Simulation summary

When the Ni$_{\mathrm{i}}$ defect in Bi$_3$ScO$_6$ in R$\bar{3}$ is calculated with the study of a defect (r2SCAN, against HSE06's band edges), the mid-gap defect formation energy in the most favourable chemical-potential limit is 1.19 eV and the ΔE$_f$ of the interstitial (E$_F$ at mid-gap, μ of the pure element) is 0.99 eV.
When the Vac$_{\mathrm{S}}$ defect in Tl$_2$HfS$_3$ in P2$_1$/m is calculated with the study of a defect (r2SCAN+rVV10, against HSE06's band edges), the mid-gap defect formation energy in the most favourable chemical-potential limit is 0.83 eV.
We ran the study of a defect (r2SCAN, against HSE06's band edges, with one trapped carrier's self-interaction removed) on the Ca$_{\mathrm{Bi}}$ defect in α-dibismuth trimolybdenum dodecaoxide and found that its mid-gap defect formation energy in the most favourable chemical-potential limit is 0.79 eV.
When the Al$_{\mathrm{C}}$ defect in C$_5$H$_7$ON$_3$S·3H$_2$O in P$\bar{1}$ is calculated with the study of a defect (r2SCAN+rVV10, against HSE06's band edges), the mid-gap defect formation energy in the most favourable chemical-potential limit is 4.20 eV.
We ran the study of a defect (r2SCAN, against HSE06's band edges) on the Mg$_{\mathrm{i}}$ defect in YBiO$_3$ in R3c and found that its mid-gap defect formation energy in the most favourable chemical-potential limit is 3.00 eV and its ΔE$_f$ of the interstitial (E$_F$ at mid-gap, μ of the pure element) is -0.74 eV.
We ran the study of a defect (r2SCAN+rVV10, against HSE06's band edges) on Ge on As's site in monoclinic As2Se3 in P21/c and found that its mid-gap defect formation energy in the most favourable chemical-potential limit is 0.65 eV.
When interstitial Cl in AgCuInGaTe4 in I-4 is calculated with the study of a defect (r2SCAN+rVV10, against HSE06's band edges), the mid-gap defect formation energy in the most favourable chemical-potential limit is 2.01 eV and the ΔE$_f$ of the interstitial (E$_F$ at mid-gap, μ of the pure element) is 0.46 eV.
We ran the study of a defect (r2SCAN, against HSE06's band edges) on interstitial F in AgHg2GaS4 in I-42m and found that its mid-gap defect formation energy in the most favourable chemical-potential limit is 1.13 eV and its ΔE$_f$ of the interstitial (E$_F$ at mid-gap, μ of the pure element) is -1.97 eV.